* [Rh(C2H3O2)(H2O)5]2+ cation in aqueous media, octahedral, singlet, ligand bound by 1 carboxyl O; ligand, in any protonation state: acetate: B3LYP-D4/C-PCM with no outer waters Rh–O(carboxyl) distance 1.996 Å, shortest Rh–O_w bond distance 2.030 Å, Rh–H2O bond length (max) 2.086 Å